Computed values

Calculations on HgGe2O5 [P-1] with DFT (r2SCAN) yield a density of 7.497 g/cm³, a mean distance to the nearest neighbour of 1.845 Å, a lattice constant a of 5.466 Å, a lattice constant b of 5.556 Å, a lattice constant c of 7.076 Å and a mean distance from the Hg site to its 8 nearest neighbours of 2.538 Å.
Calculations on Mg2Ge5ZnO8 [P4mm] with hybrid DFT (HSE06) yield an onset of strong absorption (10 per μm) of 3.873 eV, a reflectance at 589 nm of 16.41 %, a refractive index at 589 nm of 2.362, an extinction coefficient at 589 nm of 0.000, a refractive index at 193 nm of 2.163 and an extinction coefficient at 193 nm of 1.559.
Calculations on Rb2Pb3Te5 [C2/m] (lattice parameters set to Rb2Ge3Te5 values) with DFT-PBEsol yield a bulk modulus of 23 GPa.
With TM, we obtain for Al5InP2As4 [P3m1] (-1% uniaxial strain along [1-100]) a calculated band gap of 0.58 eV.
Calculations on MgSnSi2O7 [C2] (lattice parameters set to MgTiSi2O7 values) with sX-LDA yield a calculated band gap of 5.70 eV.
With MACE-MPA-0 (machine-learned potential), we obtain for La3PdNi2 [P4/mmm] a shear modulus (Hill average) of 9.07 GPa, a Young's modulus (Hill average) of 25.86 GPa, an elastic constant C11 of 86.52 GPa, an elastic constant C12 of 41.06 GPa, an elastic constant C13 of 44.53 GPa and an elastic constant C33 of 91.43 GPa.
With mTASK, we obtain for NaLiZnTe2 [P3m1] a mean electron mass of 0.20 m_e.
Calculations on CdBe4SSe4 [R3m] with DD-r2SCANH yield a calculated band gap of 2.59 eV.
Calculations on Ta2VSnSe8 [P3m1] (ε = -3% along [11-20], all other strain components zero) with rev-vdW-DF2 yield a net moment of 0.09 μB/atom.
Calculations on C4H5N3O2 [P1] with HSE06+D3 yield a calculated band gap of 3.39 eV.
Calculations on tristrontium aluminate [I4/mmm] ((100) in-plane biaxial strain of +2.4%) with revPBE0 yield a calculated smallest direct gap of 4.574 eV. Experiment gives unstrained Sr3Al2O6 (Pa-3) a band gap of 6.3 eV.
With DFT (r2SCAN), we obtain for CuBSSe [Cc] (+1.6% (100) biaxial strain, out-of-plane dimension fixed) a calculated band gap of 1.69 eV.
With rMS-RPBEl, we obtain for AgAl2S4 [P-42m] an energy of formation of -0.66 eV/atom.
With DFT-PBEsol, we obtain for Na3MoO4 [I-42m] (lattice parameters set to Na3CrO4 values) a net moment of 0.12 μB/atom.
With DFT-PBEsol, we obtain for Pt3Cu4 [R3m] (under 3 GPa pressure) a density of states within about 0.2 eV of the Fermi level of 0.493 states/eV per atom.
Calculations on Ag2MnGeS4 [I-4] (↑↑↓) with hybrid DFT (HSE06) yield a largest spin moment on one atom of 4.389 μB and an energy relative to the parallel start of -3.941 meV per Mn atom.